Calculated properties

Calculations on a threefold-coordinated Ge with two Si and one Ge neighbours and an unpaired dangling bond, near SiO2 on relaxed Si0.5Ge0.5(001) (0.9 Å into the Si0.5Ge0.5 from interface 1, total charge 0, reaction: Ge-H + H2O → Ge-OH + H2) with r2SCAN meta-GGA (remark: one path at one site in one model; not checked against measurements) yield an energy of the initial state with respect to a lone neutral passivated site and a free H2O molecule of -0.32 eV, a transition state (TS) energy with the non-interacting neutral passivated defect and H2O gas molecule as the reference of 1.87 eV and a relative energy of the final state (zero = neutral passivated site alone + H2O gas) of 0.99 eV.